Computed values

compound; symmetry; case; functional; result
Fe3O9ScSr2; P-3m1; -; CHGNet 0.3.0 (machine-learned potential); lowest optical phonon frequency at Γ (imaginary shown as negative) -298.9 cm⁻¹
Hg3ZnSe2Te2; Pmm2; -; PET-OMAD-S (machine-learned potential); lowest optical phonon frequency at Γ (imaginary shown as negative) 15.65 cm⁻¹
C10H10Cl4N2Pt; C2/m; at 1 GPa; HSE06+D3(BJ); lowest optical phonon frequency at Γ (imaginary shown as negative) 49.45 cm⁻¹
As2CaO8Sn; C2/m; -; PBEsol; "lowest optical phonon frequency at Γ (imaginary shown as negative) 32.55 cm⁻¹; average high-frequency dielectric constant 3.448; orientationally averaged refractive index in the long-wavelength limit 1.857"
Ag4Ni5; I4/m; -; EAM (force field); lowest optical phonon frequency at Γ (imaginary shown as negative) -38.58 cm⁻¹
Fe3Ni2PdPt2; Pmmm; -; EAM (force field); lowest optical phonon frequency at Γ (imaginary shown as negative) 90.82 cm⁻¹
Mg5RhAg; P4/mmm; -; HSE06; lowest optical phonon frequency at Γ (imaginary shown as negative) 73.37 cm⁻¹
CoFeGa2Mo2Re2; P-4m2; -; PET-OMat-S (machine-learned potential); lowest optical phonon frequency at Γ (imaginary shown as negative) 79.39 cm⁻¹